DFT results

GGA-PBEsol gives polar orthorhombic (Pca21) ZrO2 with Ge on 6.25% of the cation sites ((001) film at -1% biaxial strain, one quasi-random Zr30Ge2O64 cell, uniform polarization reversal with the polar and spacer layers swapping roles) (remark: the same calculation in r2SCAN+rVV10 missed its lab check; real films switch at far lower fields) an intrinsic coercive field from the maximum slope of the switching path, forward of 6.0 MV/cm and an ideal coercive field from the steepest point of the switching energy profile, backward of 6.5 MV/cm.
r2SCAN+rVV10 gives vacancy-compensated La-doped Pca2₁ Hf0.5Zr0.5O2, La on 6.25% of cation sites and vacancies on 1.56% of O sites ((001) film at -1% biaxial strain, one quasi-random Hf15Zr15La2O63 cell, uniform polarization reversal with the polar and spacer layers swapping roles) (remark: this method missed its lab check; real films switch at far lower fields) an intrinsic coercive field from the maximum slope of the switching path, forward of 12.0 MV/cm and an ideal coercive field from the steepest point of the switching energy profile, backward of 5.0 MV/cm.
r2SCAN meta-GGA predicts that O-doped wurtzite Al0.67Sc0.33N with O on 6.25% of anion sites and charge-compensating vacancies on 2.08% of cation sites (stress-free, one quasi-random Al31Sc16N45O3 cell, uniform polarization reversal through the layered hexagonal structure) (remark: the same calculation in r2SCAN+rVV10 missed its lab check; real films switch at far lower fields) has an intrinsic coercive field from the maximum slope of the switching path, forward of 14.5 MV/cm and an ideal coercive field from the steepest point of the switching energy profile, backward of 14.2 MV/cm.
r2SCAN+rVV10 gives HfO2, polar orthorhombic Pca21 structure, O sublattice 3.12% vacant with no charge compensation (stress-free, Hf32O62 cell, uniform polarization reversal through the tetragonal structure) (remark: this method missed its lab check; real films switch at far lower fields) an intrinsic coercive field from the maximum slope of the switching path, forward of 19.0 MV/cm and an ideal coercive field from the steepest point of the switching energy profile, backward of 19.0 MV/cm.
DFT-LDA predicts that polar orthorhombic (Pca21) Hf0.5Zr0.5O2 with Si on 6.25% of the cation sites ((111) film at -2% biaxial strain, one quasi-random Hf15Zr15Si2O64 cell, uniform polarization reversal with the polar and spacer layers swapping roles) (remark: the same calculation in r2SCAN+rVV10 missed its lab check; real films switch at far lower fields) has an intrinsic coercive field from the maximum slope of the switching path, forward of 9.9 MV/cm and an ideal coercive field from the steepest point of the switching energy profile, backward of 8.4 MV/cm.
DFT-LDA gives polar orthorhombic (Pca21) HfO2 with Ce on 6.25% of the cation sites ((111) film at -2% biaxial strain, one quasi-random Hf30Ce2O64 cell, uniform polarization reversal with oxygen crossing the cation planes, through Pbcm) (remark: the same calculation in r2SCAN+rVV10 missed its lab check; real films switch at far lower fields) an intrinsic coercive field from the maximum slope of the switching path, forward of 19.9 MV/cm and an ideal coercive field from the steepest point of the switching energy profile, backward of 18.5 MV/cm.
DFT-LDA gives Sn-doped, O-deficient polar orthorhombic Pca2_1 HfO2 with Sn on 3.12% of cation sites and uncompensated vacancies on 1.56% of O sites (stress-free, one quasi-random Hf31SnO63 cell, uniform polarization reversal through the tetragonal structure) (remark: the same calculation in r2SCAN+rVV10 missed its lab check; real films switch at far lower fields) an intrinsic coercive field from the maximum slope of the switching path, forward of 15.4 MV/cm and an ideal coercive field from the steepest point of the switching energy profile, backward of 12.2 MV/cm.
r2SCAN+rVV10 gives In- and Ta-codoped o-Hf0.5Zr0.5O2 (Pca2₁), In at 3.12% and Ta at 3.12% of the cation sublattice (stress-free, one quasi-random Hf15Zr15InTaO64 cell, uniform polarization reversal with oxygen crossing the cation planes, through Pbcm) (remark: this method missed its lab check; real films switch at far lower fields) an intrinsic coercive field from the maximum slope of the switching path, forward of 15.7 MV/cm and an ideal coercive field from the steepest point of the switching energy profile, backward of 15.7 MV/cm.